First-principles data

1. SnAl2ZnN4 (Pm, No. 6): GW (G0W0@PBE) calculated VBM–CBM gap 1.92 eV
2. SiGe9 (I-4m2): DFT (r2SCAN) calculated VBM–CBM gap 0.55 eV
3. Ru3CoNi2Pt2 (I4mm, No. 107): DFT (PBEsol) total magnetic moment per atom 0.10 Bohr magnetons per atom
4. Ti3S5Te (P31m, No. 157): r²SCAN+D3(BJ) near-Fermi-level density of states (DOS, window half-width ≈ 0.2 eV) 0.147 states/eV per atom, Voigt–Reuss–Hill shear modulus 26.00 GPa, modulus of elasticity (Hill average) 62.82 GPa, C11 128.1 GPa, C12 24.78 GPa, C13 10.00 GPa
5. Ni4Ta3 (I4/mmm, No. 139): DFT (PBEsol) cell volume per atom 13.5 Å^3/atom
6. Re2Ca3O7 (I4/mmm, No. 139): PET-MAD-S 1.6 (machine-learned potential) C44 23.30 GPa, Poisson's ratio (Voigt–Reuss–Hill average) 0.409, vL (polycrystal) 5.657 km/s, polycrystalline shear wave velocity 2.219 km/s, elastic Debye temperature θD 322.8 K
7. Co2LiSi (Fm-3m), on the lattice of Co2FeSi: BEEF-vdW total magnetic moment per atom 0.00 Bohr magnetons per atom
8. ScVTa2O8 (P2), +1.5% biaxial strain in the (001) plane: hybrid DFT (HSE06) maximum local spin moment 1.857 μ_B